First-principles data

Crystal  Symmetry  Case  Theory  Remark  Result
LaNiO3  Pbcm  -  a learned potential, on slabs that it relaxed and DFT didn't  -  area-weighted surface energy of the Wulff shape (MLIP-relaxed slabs, no DFT relaxation) 0.98 J/m²; surface area share of the dominant form in the equilibrium morphology (slabs relaxed by ML potential, not DFT) 65 %; flatness of the Wulff construction from slabs optimized with a machine-learned interatomic potential and not with DFT 1.25; Wulff shape elongation (MLIP-relaxed slabs, no DFT relaxation) 1.16; Wulff particle sphericity Ψ (surface slabs relaxed by a machine-learning force field, not DFT) 0.90
La4AlN3  P4/nmm  -  DFT (r2SCAN)  -  surface energy for the energetically favored orientation and termination 0.58 J/m²; work function of the most stable termination of the lowest-energy surface 2.39 eV
CuHgTeI  Pmma  (210) surface  r2SCAN+rVV10  -  surface energy per unit area 0.34 J/m²
TaMo7N12  Cm  (011) surface plane  DFT (r2SCAN)  -  surface energy per unit area 2.04 J/m²
La2Ni2Si  Cmcm  -  DFT (PBEsol)  -  G-modulus 17 GPa; E-modulus 46 GPa
BaSrCdMoO6  R-3  (0001) surface, against: GaAs  r2SCAN+rVV10  about 1.2 eV more on a face of like energy  ionisation potential from a semi-local functional 5.06 eV; χ (semilocal DFT) 2.31 eV
GdSiPN4  I-4  (101) surface plane  DFT (r2SCAN)  may be polar  surface energy per unit area 1.88 J/m²
TlSc2InTe4  R-3m  -  r2SCAN+rVV10  -  volume 30.6 Å³ per atom